Calculated properties

formula; space group; case; functional; bulk resistivity at room temperature [μΩ-cm]; measured
delta-AuSn; P63/mmc; at 4 GPa; GGA-PBEsol; 10.4; AuSn (nickel arsenide structure, P63/mmc) at ambient pressure: resistivity = 10 μΩ cm (298 K, approximate)